Simulation summary

Task: estimate the B2GP-PLYP-D3(BJ)//ωB97X-D3(BJ) result for the gas-phase dissociation InMe(OAc) → InMe + OAc (remark: not checked against measurements).
Answer: bond dissociation energy at 0 K 2.85 eV

Task: estimate the B2GP-PLYP-D3(BJ)//ωB97X-D3(BJ) result for TeOF2 → TeOF + F (gas phase) (remark: not checked against measurements).
Answer: bond dissociation energy at 0 K 4.07 eV

Task: estimate the r2SCAN-D4//ωB97X-D3(BJ) result for the gas-phase dissociation GaMe2(O2CH) → GaMe2 + O2CH (remark: not checked against measurements).
Answer: bond dissociation energy at 0 K 4.78 eV

Q: What does PBE0-D3(BJ)//ωB97X-D3(BJ) give for BF2(NH3) → BF(NH3) + F (gas phase) (remark: not checked against measurements; a ligand is only loosely held, with no true bond)?
A: The bond dissociation energy at 0 K is 5.81 eV.

Task: estimate the B2GP-PLYP-D3(BJ)//ωB97X-D3(BJ) result for the gas-phase dissociation CHF=CH → CHF + CH (parent molecule: 2-fluorovinyl radical) (remark: not checked against measurements).
Answer: bond dissociation energy at 0 K 6.44 eV

Q: What does r2SCAN-D4//ωB97X-D3(BJ) give for the gas-phase dissociation WCl5(OiPr) → WCl5 + OiPr (remark: not checked against measurements)?
A: The bond dissociation energy at 0 K is 3.08 eV.

Q: What does PBE0-D3(BJ)//ωB97X-D3(BJ) give for the gas-phase dissociation Ta(OEt)3 → Ta(OEt)2 + OEt (remark: not checked against measurements; a ground state's spin is unsure; a structure keeps a stray imaginary mode)?
A: The bond dissociation energy at 0 K is 4.72 eV.

Q: What does CCSD(T)//ωB97X-D3(BJ) give for the gas-phase dissociation SiMeI3 → SiMeI2 + I (remark: not checked against measurements)?
A: The bond dissociation energy at 0 K is 2.99 eV.

Task: estimate the r2SCAN-D4//ωB97X-D3(BJ) result for the gas-phase dissociation BH2(CO) → BH2 + CO (remark: not checked against measurements).
Answer: bond dissociation energy at 0 K 2.61 eV

Task: estimate the B2GP-PLYP-D3(BJ)//ωB97X-D3(BJ) result for the gas-phase dissociation Hf(NMe2)3(OMe) → Hf(NMe2)2(OMe) + NMe2 (remark: not checked against measurements).
Answer: bond dissociation energy at 0 K 4.15 eV

Task: estimate the PBE0-D3(BJ)//ωB97X-D3(BJ) result for the gas-phase dissociation CoH(CO) → Co(CO) + H (remark: not checked against measurements).
Answer: bond dissociation energy at 0 K 2.99 eV

Task: estimate the CCSD(T)//ωB97X-D3(BJ) result for C2H5Br → C2H5 + Br (gas phase) (parent molecule: bromoethane) (remark: not checked against measurements).
Answer: bond dissociation energy at 0 K 2.94 eV

Q: What does PBE0-D3(BJ)//ωB97X-D3(BJ) give for the gas-phase dissociation ZrFCl2 → ZrCl2 + F (remark: not checked against measurements)?
A: The bond dissociation energy at 0 K is 6.68 eV.

Q: What does B2GP-PLYP-D3(BJ)//ωB97X-D3(BJ) give for ZrCl3(OSiH3) → ZrCl2(OSiH3) + Cl (gas phase) (remark: not checked against measurements)?
A: The bond dissociation energy at 0 K is 5.03 eV.

Task: estimate the r2SCAN-D4//ωB97X-D3(BJ) result for cleavage of the Ir(SiH3)(CO)3–CO bond in gas-phase Ir(SiH3)(CO)4 (remark: not checked against measurements).
Answer: bond dissociation energy at 0 K 1.41 eV

Task: estimate the r2SCAN-D4//ωB97X-D3(BJ) result for the gas-phase dissociation GaMe(OMe)2 → GaMe(OMe) + OCH3 (remark: not checked against measurements).
Answer: bond dissociation energy at 0 K 3.60 eV